| Formula | Space group | Case | Functional | Remark | Result |
|---|---|---|---|---|---|
| CO2 | Pbcn | - | LDA | - | hole effective mass mh* harmonically averaged over directions 2.511 mₑ |
| Pt₂Co₃Si₄ | P3m1 | - | HSE06 | - | V/N 13.4 Å³ per atom |
| Ag₇Cu | P4/mmm | - | vdW-DF-cx | doubtful: it includes the strain energy of another functional's geometry | formation energy from the elements 0.03 eV/atom |
| ScGaAl₂P₄ | C2/m | - | r²SCAN | - | avg. NN distance at the P site (6 neighbors) 2.575 angstrom |
| RhNi₄ | I4/mmm | +2% biaxial strain in the (001) plane, other dimensions held | rVV10 | doubtful: the k-mesh, or the interpolation on it, may be too coarse | E_MAE (easy axis > 0) 0.092 meV per atom; magnetocrystalline anisotropy energy density (positive for an easy axis) 1.187 MJ/m³ |
| Mg₃YLu₂Ir₂Au | Amm2 | - | PET-OMat-S (machine-learned potential) | - | formation energy from the elements -0.70 eV/atom |
| FeCoNi₆ | Cmcm | -0.5% biaxial strain in the (010) plane | PBEsol | - | V/N 10.5 Å³ per atom |
| Rh₂Pt₇ | P-31m | - | LDA | doubtful: it includes the strain energy of another functional's geometry | formation energy from the elements 0.00 eV/atom |
| Ba2UAu2S5 | C2/m | - | PBEsol | - | isotropic shear modulus μ (Hill approximation) 17.91 GPa; aggregate Young's modulus Y (VRH) 48.54 GPa; highest spin magnetic moment among all atomic sites 1.820 μB; Poisson's ratio (Hill) 0.355; polycrystalline longitudinal elastic wave velocity vl 3.287 km/s; shear sound speed (polycrystalline) 1.560 km/s |
| In₅Te₆ | C2/m | - | HSE12s | - | DOS within ~0.4 eV of EF 0.268 states/eV per atom |
| C₄H₈I₄Sn | P-42₁c | at 6 GPa | r2SCAN+D3(BJ) | - | relative volume variation -21.37 % |
| MgMn₂B₂ | I4/mmm | - | MACE-MPA-0 (machine-learned potential) | - | isotropic shear modulus μ (Hill approximation) 66.74 GPa; aggregate Young's modulus Y (VRH) 172.6 GPa; elastic stiffness coefficient c11 180.4 GPa; elastic stiffness coefficient c12 114.5 GPa; elastic stiffness coefficient c13 95.99 GPa; elastic stiffness coefficient c33 293.6 GPa |
| zirconium monogermanide (ZrGe) | F-43m | - | r²SCAN | - | V/N 28.7 Å³ per atom |
| Sc₃Pd₂Cu | P-3m1 | - | r²SCAN | - | elastic stiffness coefficient c33 171.3 GPa; elastic stiffness coefficient c44 35.28 GPa; Poisson's ratio (Hill) 0.348; polycrystalline longitudinal elastic wave velocity vl 5.020 km/s; shear sound speed (polycrystalline) 2.422 km/s; Debye temperature from elastic wave velocities 311.6 K |
| Ir₈AgAu | P2/m | - | PET-OMat-S (machine-learned potential) | - | formation energy from the elements 0.13 eV/atom |
| UWN₄ | P4/mmm | - | HSE12 | - | DOS within ~0.2 eV of EF 0.088 states/eV per atom |
| W₃MoO₁₂ | I4mm | +1.2% uniaxial strain along [100] | PBEsol | - | V/N 14.0 Å³ per atom |
| Ga₄N₂AsSb | Pmm2 | - | rev-vdW-DF2 | - | V/N 18.7 Å³ per atom |
| BaYSe₂H | P4/mmm | on the lattice of BaYSe2F | PET-MAD-S 1.6+D3(BJ) (machine-learned potential) | - | bulk modulus 45 GPa |
| CrMo₇ | P4/mmm | - | PET-OMat-S (machine-learned potential) | - | isotropic shear modulus μ (Hill approximation) 107.6 GPa; aggregate Young's modulus Y (VRH) 281.2 GPa; elastic stiffness coefficient c11 379.7 GPa; elastic stiffness coefficient c12 195.1 GPa; elastic stiffness coefficient c13 151.3 GPa; elastic stiffness coefficient c33 426.3 GPa |
| ZrCuAl | Imma | - | r2SCAN+rVV10 | - | DOS within ~0.2 eV of EF 0.517 states/eV per atom; spin polarization ratio near the Fermi energy -4.94 %; highest spin magnetic moment among all atomic sites 0.711 μB |
| CsLaS₂ | P6₃/mmc | - | r²SCAN | - | isotropic shear modulus μ (Hill approximation) 21.17 GPa; aggregate Young's modulus Y (VRH) 53.78 GPa; elastic stiffness coefficient c11 71.17 GPa; elastic stiffness coefficient c12 26.42 GPa; elastic stiffness coefficient c13 22.36 GPa |
| CeOBiS₂ | P4/nmm | - | MVS | - | DOS within ~0.2 eV of EF 1.696 states/eV per atom; spin polarization ratio near the Fermi energy 88.12 %; highest spin magnetic moment among all atomic sites 0.839 μB |
| Ruddlesden-Popper Sr2TiO4 | I4/mmm | - | SevenNet-0 (machine-learned potential) | - | bulk modulus 123 GPa |